Simulation summary

crystal, space group, functional, remark, result
Ge2AsS2, C2/m, r2SCAN + spin-orbit coupling, "The undoped crystal's own electrons and holes change the coefficient by 10 μV/K or more up to 10²¹ per cm³ at 300 K, up to 10²¹ at 600 K and up to 10²¹ at 900 K, and the second set's often at heavier doping and lower temperature too. Those values hang on the overlap, and on giving electrons and holes the same relaxation time. r2SCAN can close a real gap. HSE06 gives these bands no gap", "thermopower S (undoped, best-conducting direction, 300 K) 7 μV K⁻¹; thermopower S (undoped, best-conducting direction, 600 K) 13 μV K⁻¹; thermopower S (undoped, best-conducting direction, 900 K) 18 μV K⁻¹; intrinsic Seebeck coefficient along the second most conductive axis at 300 K 4 μV K⁻¹; intrinsic Seebeck coefficient along the second most conductive axis at 600 K 7 μV K⁻¹; intrinsic Seebeck coefficient along the second most conductive axis at 900 K 10 μV K⁻¹"
MgHg₄Se₅, I4̄m2, r2SCAN + spin-orbit coupling, "The undoped crystal's own electrons and holes change the coefficient by 10 μV/K or more up to 10¹⁹ per cm³ at 300 K, up to 10²⁰ at 600 K and up to 10²⁰ at 900 K, and the second set's often at heavier doping and lower temperature too. Those values, of which some even have their sign reversed, hang on the gap, and on giving electrons and holes the same relaxation time. r2SCAN can close a real gap. HSE06 gives these bands a gap of 0.32 eV", thermoelectric power of the undoped crystal at 300 K -75 μV K⁻¹; thermoelectric power of the undoped crystal at 600 K -75 μV K⁻¹; thermoelectric power of the undoped crystal at 900 K -73 μV K⁻¹
BaCu₂Se₂, I4/mmm, r2SCAN + spin-orbit coupling, "The undoped crystal's own electrons and holes change the coefficient by 10 μV/K or more up to 10¹⁸ per cm³ at 600 K and up to 10¹⁹ at 900 K, and the second set's often at heavier doping and lower temperature too. Those values, of which some even have their sign reversed, hang on the gap, and on giving electrons and holes the same relaxation time. r2SCAN usually makes a gap too narrow. HSE06 gives these bands a gap of 1.16 eV", "Seebeck coefficient Sa of the undoped material at 300 K -802 μV K⁻¹; Seebeck coefficient Sa of the undoped material at 600 K -442 μV K⁻¹; Seebeck coefficient Sa of the undoped material at 900 K -299 μV K⁻¹; c-axis Seebeck coefficient αc (undoped, T = 300 K) 913 μV K⁻¹; c-axis Seebeck coefficient αc (undoped, T = 600 K) 662 μV K⁻¹; c-axis Seebeck coefficient αc (undoped, T = 900 K) 540 μV K⁻¹"
SiAsTe₃, R3̄, HSE06 + spin-orbit coupling, -, thermoelectric power of the undoped crystal at 600 K -378 μV K⁻¹; thermoelectric power of the undoped crystal at 900 K -166 μV K⁻¹
Sr2SnSbP, P21/m, HSE06 + spin-orbit coupling, -, thermoelectric power of the undoped crystal at 600 K -525 μV K⁻¹; thermoelectric power of the undoped crystal at 900 K -362 μV K⁻¹
BaAs₂, Pc, HSE06 + spin-orbit coupling, -, "thermopower S (undoped, best-conducting direction, 600 K) -276 μV K⁻¹; thermopower S (undoped, best-conducting direction, 900 K) -200 μV K⁻¹; intrinsic Seebeck coefficient along the second most conductive axis at 600 K -248 μV K⁻¹; intrinsic Seebeck coefficient along the second most conductive axis at 900 K -224 μV K⁻¹; Seebeck coefficient S of the undoped material at 600 K along the principal axis of lowest conductivity -364 μV K⁻¹; Seebeck coefficient S of the undoped material at 900 K along the principal axis of lowest conductivity -156 μV K⁻¹"
SrP₃, C2/m, HSE06 + spin-orbit coupling, -, thermoelectric power of the undoped crystal at 300 K -90 μV K⁻¹; thermoelectric power of the undoped crystal at 600 K -36 μV K⁻¹; thermoelectric power of the undoped crystal at 900 K -26 μV K⁻¹
Ca₂W₃O₈, Cm, r2SCAN+U + spin-orbit coupling, -, thermoelectric power of the undoped crystal at 900 K 140 μV K⁻¹